Calculated properties

Within r2SCAN+rVV10, MnGa2TeSe3 (P1) is found to have an electron density of states mass of 0.99 m_e, an effective density of conduction states at 300 K of 2.5e+19 per cm³, a distance to the next conduction band of its spin of 0.04 eV, a hole mass of 1.3 m_e, a hole density of states mass of 2.2 m_e and an effective density of valence states at 300 K of 8.4e+19 per cm³.

Within r2SCAN, NaLiHgO<sub>2</sub> (P3m1) is found to have an electron density of states mass of 0.20 m_e, an effective density of conduction states at 300 K of 2.2e+18 per cm³, a hole mass of 4.8 m_e, a hole density of states mass of 7.4 m_e, an effective density of valence states at 300 K of 5e+20 per cm³ and a distance to the next valence band of 0.00 eV.

Within r2SCAN, AgAu<sub>2</sub> (Cmcm) is found to have a bulk modulus of 136 GPa.

MgCdGe<sub>2</sub>O<sub>6</sub> (C2/c) was studied in r2SCAN, where its field gradient Vzz (Ge) equals -10.7 ×10²¹ V/m², its field gradient's asymmetry (Ge) equals 0.52, its quadrupole coupling size (Ge) equals 50.7 MHz and its highest NQR line (Ge) equals 8.27 MHz.

Within r2SCAN+rVV10, C<sub>14</sub>H<sub>8</sub>Br<sub>2</sub>O<sub>2</sub> (P2<sub>1</sub>2<sub>1</sub>2) is found to have a formation energy of -0.1 eV/atom.

Within r2SCAN+rVV10, C<sub>8</sub>H<sub>14</sub>Br<sub>2</sub>N<sub>2</sub>O<sub>2</sub> (P2<sub>1</sub>/c) is found to have a volume of 10 Å³/atom.

La2Cu5Si3 (Ibam) was studied in r2SCAN, where its interband ε2 (3 eV) equals 12 and its interband ε2 (5 eV) equals 8.5.

Within r2SCAN + SOC, CaInBr<sub>3</sub> (Cmcm) is found to have a valence spin splitting of 0.00 meV, a valence spin splitting coefficient α of 0.00 eV Å, a conduction spin splitting of 0.00 meV and a conduction spin splitting coefficient α of 0.00 eV Å.

Within r2SCAN, Fe<sub>3</sub>RhPt<sub>2</sub> (P4/mmm) is found to have a field gradient Vzz (Rh) of 1.44 ×10²¹ V/m² and a field gradient's asymmetry (Rh) of 0.00.

Within r2SCAN, K2TeOF4 (Cmcm) is found to have an energy above hull of 9 meV/atom, a cohesive energy of 3.74 eV/atom, a density of 3.53 g/cm³ and a formation energy with spin-orbit coupling of -2.438 eV/atom.

CaPt (P6<sub>3</sub>/mmc) was studied in r2SCAN, where its mean interband ε2 from 800 to 2500 nm equals 5.9.

Sr<sub>2</sub>NiRh<sub>3</sub>Sn<sub>4</sub> (P-4m2) was studied in r2SCAN, where its nearest neighbours (Ni–Sn) equals 2.60 Å, its nearest neighbours (Rh–Sn) equals 2.60 Å and its nearest neighbours (Sr–Ni) equals 3.41 Å.